Calculated properties

the second transition state in the aqueous cleavage of the Hf-N bond of Hf(NH2)3-NHHf(NH2)3 (a cluster model of a nitrogen-rich nitride of Hf) by F⁻, 3 further explicit waters, etchant at 1 mol/L, a path on which the metal first binds the new group; at this point: H transfer
functional: B3LYP-D4/C-PCM
Hf–N(leaving group) distance: 2.369 angstrom
magnitude of the imaginary wavenumber: 992 cm^-1

second transition state in the aqueous cleavage of the Hf-N bond of Hf(OH)3-NHHf(OH)3 (a cluster model of the oxidised surface of a nitride of Hf) by HF2⁻, 3 further explicit waters, etchant at 1 mol/L, a path on which the metal first binds the new group; at this point: Hf-F forms
functional: B3LYP-D4/C-PCM
Hf–N(leaving group) distance: 2.288 angstrom
magnitude of the imaginary wavenumber: 124 cm^-1
Hf-F distance (forming bond): 2.745 angstrom
∠(forming bond, bond to LG): 67 deg

gas-phase ligand exchange Hf(N(CH3)2)3Cp + AlCl3 → Hf(N(CH3)2)2CpCl + Al(N(CH3)2)Cl2
functional: ωB97X-D3(BJ)
length of the reacting Hf–N bond in the first reactant: 2.05 angstrom
Mayer's bond order for the reacting hafnium-nitrogen bond in the first-listed reactant: 1.04
Hirshfeld charge of Hf in the first reactant: 0.63 e
R_Al–Cl (reacting bond in reactant 2): 2.07 angstrom
Al–Cl Mayer bond order in the second reactant (reacting bond): 1.27
Hirshfeld charge on Al in the second reactant: 0.54 e